First-principles data

Li3Fe3PdO8 [#166], (0001) plane strained biaxially by +1.6%, remaining dimensions unchanged by PBEsol (remark: doubtful: two programs disagree under PBEsol) -> mean density of states in a window of roughly ±0.4 eV centred on EF 0.380 states/eV per atom
NbW2Mo2Si10 [Fmmm] by PBE -> mean density of states in a window of roughly ±0.4 eV centred on EF 0.209 states/eV per atom
thiospinel CuCr2S4, initialized in the I41/amd phase by LDA -> mean density of states in a window of roughly ±0.4 eV centred on EF 0.464 states/eV per atom, spin polarisation near the Fermi level 76.98 %, maximum local spin moment 2.638 μ_B
ZrMoN2 [#156] by PBEsol -> mean density of states in a window of roughly ±0.4 eV centred on EF 0.404 states/eV per atom
NiFe [#227] by r²SCAN -> mean density of states in a window of roughly ±0.4 eV centred on EF 0.704 states/eV per atom, spin polarisation near the Fermi level -65.47 %, maximum local spin moment 2.847 μ_B [expt.: Fe0.5Ni0.5 (alloy, Fm-3m): ordered moment 2.6 μB (for Fe, neutron diffraction and magnetometry)]
Zr3Al3C5 [#194], -1% biaxial strain parallel to (0001) by PBEsol -> mean density of states in a window of roughly ±0.4 eV centred on EF 0.093 states/eV per atom, energy difference ΔE with respect to the unstrained lattice 3.781 meV atom⁻¹, mean in-plane stress σ∥ (positive = tensile) -5.130 GPa
Co2Ni3Si10 [#71], strained +2.25% in shear between [100] and [001] by PBE -> mean density of states in a window of roughly ±0.4 eV centred on EF 0.186 states/eV per atom, energy difference ΔE with respect to the unstrained lattice 0.958 meV atom⁻¹, stress in shear 1.056 GPa
FePtNi6 [#63], +1.5% biaxial strain parallel to (010) by rVV10 -> mean density of states in a window of roughly ±0.4 eV centred on EF 1.200 states/eV per atom, spin polarisation near the Fermi level -51.58 %, maximum local spin moment 2.851 μ_B
TaTi3Zn2Si2 [#42] by PBEsol -> mean density of states in a window of roughly ±0.4 eV centred on EF 0.660 states/eV per atom
Co3NiSi8 [#221], under 12 GPa pressure by AM05 -> mean density of states in a window of roughly ±0.4 eV centred on EF 0.273 states/eV per atom
Li3TiAl2O6 [#12] by LDA+U (remark: doubtful) -> mean density of states in a window of roughly ±0.4 eV centred on EF 0.296 states/eV per atom, spin polarisation near the Fermi level 93.94 %
Ta5NbN6 [#8], uniaxially strained by -3% along [010] by PBE (remark: doubtful) -> mean density of states in a window of roughly ±0.4 eV centred on EF 0.111 states/eV per atom